DFT results

CuAu-I ordered GaInAs₂ in No. 115, under biaxial strain of +0.5% in the (001) plane | DFT (r2SCAN) | energy relative to the unstrained cell: 0.347 meV/atom | mean in-plane stress, positive in tension: 0.486 GPa
Si₅C₃ in No. 215, +3% (001) biaxial strain, out-of-plane dimension fixed | PET-OMat-S (machine-learned potential) | energy relative to the unstrained cell: 25.80 meV/atom | mean in-plane stress, positive in tension: 10.14 GPa